Calculated properties

DD-RSH-CAM gives interstitial chlorine in zinc blende gallium antimonide in F-43m a distance between Cl and its nearest neighbor Ga in the +1 charge state of 2.29 Å.

PBEsol on r²SCAN geometries gives an extra Al atom in amorphous SiO2 with one OH group to six Si (charge +2, Fermi level at mid-gap, mean over cells' lowest sites) (remark: not checked against measurements; the glass is a bond-switching model) an E<sub>sol</sub> (ref. bulk Al) of 2.08 eV and an insertion energy relative to an isolated Al atom of -1.73 eV.

PBE0-D3(BJ)/SMD//B3LYP-D4 predicts that the aqueous cleavage of the Si-Si bond of SiH2(OH)-SiH2CH3 (a cluster model of carbon-doped silicon) by OH⁻ (extra explicit waters: 3, etchant: 1 M, mechanism: associative) (remark: this method missed its lab check) has a maximum Gibbs energy rise from the reactants or any minimum to a later transition state at 25 °C of 67.8 kJ mol⁻¹ and a log10 of the Eyring rate constant per bond (s⁻¹) at 25 °C and 1 M etchant of 0.9.

PBEsol ΔSCF on r²SCAN+rVV10 geometries gives an O atom (in CHO2; bonded to C, and to 2 Zn of the surface) of reacted HCOOH (split into CHO2 (on Zn) and H (on O)) on fluorinated wurtzite ZnO(10-10), with 11.9 F per nm² (surface coverage 0.75 nm⁻²) (remark: its lab check passed, but had no case like this; the surface is metastable, as it has a lower form; other products may be lower) an O 1s BE (vs. E<sub>vac</sub> of the adsorbate-free surface, one-point calibration to experiment) of 538.77 eV and a ΔBE(O 1s) vs. the substrate peak of 1.58 eV.

DFT (r2SCAN) predicts that zinc blende AlN with Zn on 4.17% of the cation sites and V on 2.08% of the cation sites (stress-free, one quasi-random Al45Zn2VN48 cell) (remark: not checked against measurements) has a total energy relative to the wurtzite structure of 54.5 meV per formula unit.

DD-RSH-CAM predicts that substitutional sodium on the indium site in In<sub>3</sub>AlAs<sub>4</sub> in P-43m (alloy with ordered site occupancies) (remark: spin-orbit coupling matters here, and is left out; may be too deep; a charge may not be stable) has an E(−/0) - E<sub>VBM</sub> of 0.45 eV, an E<sub>CBM</sub> - E(−/0) of 0.70 eV, an E(2−/−) - E<sub>VBM</sub> of 0.52 eV and an E<sub>CBM</sub> - E(2−/−) of 0.63 eV.

HSE06-D3//r²SCAN+rVV10 predicts that Hf(NEtMe)4 adsorbed on bare Si(100), with buckled dimers (p(2×2)) (intact molecule, surface coverage 0.42 nm^-2) (remark: the same calculation in r2SCAN+rVV10 missed its lab check) has an adsorption energy (negative if bound) of -4.30 eV.

r²SCAN+rVV10 gives Eu-doped tetragonal (P42/nmc) Hf<sub>0.5</sub>Zr<sub>0.5</sub>O<sub>2</sub> with Eu on 6.25% of cation sites and compensating vacancies on 1.56% of O sites (σ = 0, single SQS configuration, Hf<sub>15</sub>Zr<sub>15</sub>Eu<sub>2</sub>O<sub>63</sub>) (remark: not checked against measurements) a K<sub>VRH</sub> of 164 GPa and a shear modulus (Voigt–Reuss–Hill average) of 58 GPa.